First-principles data

rVV10 gives HfZr2TiTe8 (space group P2/m) a softest optical mode frequency at q = 0 (negative if unstable) of 24.41 1/cm. MACE-MPA-0 (machine-learned potential) gives Na2TaNbO6 (space group Imm2) a softest optical mode frequency at q = 0 (negative if unstable) of -110.8 1/cm. HSE06 gives Co2NiAl4 (space group R-3m) a softest optical mode frequency at q = 0 (negative if unstable) of 161.7 1/cm. MACE-MPA-0 (machine-learned potential) predicts that Y2Fe3CoGe4 (space group C222) has a softest optical mode frequency at q = 0 (negative if unstable) of 50.48 1/cm. PET-MAD-S 1.6 (machine-learned potential) predicts that SbAlPAs (space group I41md) has a softest optical mode frequency at q = 0 (negative if unstable) of -125.0 1/cm. HSE06 predicts that TiPt3Li2 (space group Cmmm) has a softest optical mode frequency at q = 0 (negative if unstable) of 82.57 1/cm. SevenNet-0 (machine-learned potential) predicts that Lu3Si5N9O (space group Pbcm) has a softest optical mode frequency at q = 0 (negative if unstable) of -29.50 1/cm. PET-MAD-S 1.6+D3(BJ) (machine-learned potential) predicts that RbPaF6 (space group Cmme) has a softest optical mode frequency at q = 0 (negative if unstable) of -83.13 1/cm.